{"compound": "Cr1 Ge1 O4", "space_group": "Cmmm, #65", "method": "r2SCAN+U", "net spin moment [μ_B/atom]": 0.33}
{"compound": "TiRhBi", "space_group": "F-43m", "method": "HSE06", "calculated bandgap energy [eV]": 1.28}
{"compound": "Ba3 Cl6 O8", "space_group": "Imm2, #44", "method": "r2SCAN", "average volume per atom [A^3/atom]": 20.2}
{"compound": "Cr1 O3 V1", "space_group": "R3c, #161", "method": "r2SCAN", "enthalpy of formation [eV/atom]": -2.53}
{"compound": "C1 Ca1 Fe3", "space_group": "Pm3̄m, #221", "method": "r2SCAN", "calculated bandgap energy [eV]": 0.00}
{"compound": "Au1 Br1 F2 Sr2", "space_group": "P4mm, #99", "method": "PBE", "net spin moment [μ_B/atom]": 0.00}
{"compound": "NaCaBr3", "space_group": "R-3", "method": "r2SCAN+rVV10", "net spin moment [μ_B/atom]": 0.00}
{"compound": "K1 O1 Rb1", "space_group": "F4̄3m, #216", "method": "HSE06", "calculated bandgap energy [eV]": 2.87}
{"compound": "Cl4 N1 Re1", "space_group": "I4, #79", "method": "G0W0@r2SCAN", "smallest direct quasiparticle gap from G0W0 on top of r2SCAN [eV]": 2.37, "energy of the minimum direct gap above E_g in r²SCAN-based G₀W₀ [eV]": 0.13}
{"compound": "Cs1 K2 P1", "space_group": "Fm3̄m, #225", "method": "r2SCAN+rVV10", "average volume per atom [A^3/atom]": 32.5}
{"compound": "La1 Na1 S2", "space_group": "R3m, #160", "method": "r2SCAN+rVV10", "ρ_calc [g/cc]": 3.59, "ΔE vs. competing phases [meV atom⁻¹]": 70, "cohesive energy per atom [eV/atom]": 4.94}
{"compound": "Ba3Lu2O5Cl2", "space_group": "I4/mmm", "method": "HSE06", "calculated bandgap energy [eV]": 5.14}